First-principles data

Task: estimate the r2SCAN result for Ga<sub>4</sub>SiTe<sub>4</sub> (space group I-4).
Answer: energy of formation -0.35 eV/atom